DFT results

compound & symmetry & case & theory & remark & result \\
\hline
BaCu$_{2}$Al & R$\bar{3}$m & - & optB86b-vdW & - & DOS within ~0.2 eV of E$_{F}$ 0.527 states/eV per atom; Fermi-surface average of v$_{F}$ 5.634 10⁵ m/s \\
MgZrAuPd & F$\bar{4}$3m & - & MS-PBEl & - & DOS within ~0.2 eV of E$_{F}$ 0.633 states/eV per atom; Fermi-surface average of v$_{F}$ 5.397 10⁵ m/s \\
AgBTe$_{2}$ & C2/m & - & PBEsol & - & DOS within ~0.2 eV of E$_{F}$ 0.282 states/eV per atom; G$_{H}$ 19.06 GPa; isotropic Young's modulus in the Voigt–Reuss–Hill (VRH) scheme 49.53 GPa; Voigt-Reuss-Hill Poisson ratio ν$_{VRH}$ 0.300; polycrystalline longitudinal sound velocity 3.184 km s⁻¹; shear sound speed (polycrystalline) 1.703 km s⁻¹ \\
Ta3Ru4Al & Cmmm & - & r²SCAN & - & DOS within ~0.2 eV of E$_{F}$ 0.736 states/eV per atom \\
Hf$_{2}$Pd$_{3}$Ag & P4mm & +0.5% uniaxial strain parallel to [001] & BEEF-vdW & - & DOS within ~0.2 eV of E$_{F}$ 0.392 states/eV per atom; E$_{strained}$ − E$_{unstrained}$ 0.237 meV per atom; stress along the uniaxial loading direction (positive for tension) 0.781 GPa \\
β1-Cu3Al & Fm-3m & +2% uniaxial strain along [001] & AM05 & - & DOS within ~0.2 eV of E$_{F}$ 0.265 states/eV per atom; Fermi-surface average of v$_{F}$ 11.84 10⁵ m/s \\
Ta$_{2}$Nb$_{4}$CN$_{2}$ & C2 & - & HSE06 & - & DOS within ~0.2 eV of E$_{F}$ 0.256 states/eV per atom \\
ZrSn$_{6}$ & Fm$\bar{3}$m & - & PBEsol & doubtful: the k-mesh, or the interpolation on it, may be too coarse & DOS within ~0.2 eV of E$_{F}$ 0.693 states/eV per atom \\
EuCo2P2 & I4/mmm & - & HSE06 & - & DOS within ~0.2 eV of E$_{F}$ 0.289 states/eV per atom; spin polarization P close to the Fermi level 20.21 %; maximum site-projected spin moment 6.822 Bohr magnetons \\
TiTe & P$\bar{6}$m2 & - & r²SCAN & - & DOS within ~0.2 eV of E$_{F}$ 0.306 states/eV per atom; Fermi-surface average of v$_{F}$ 2.066 10⁵ m/s \\
HfNb$_{2}$TaN$_{4}$ & P3m1 & - & HSE12+SOC & - & DOS within ~0.2 eV of E$_{F}$ 0.142 states/eV per atom \\
Ti4MoAl & P4/mmm & on the lattice of V4MoAl & HISS & - & DOS within ~0.2 eV of E$_{F}$ 0.768 states/eV per atom \\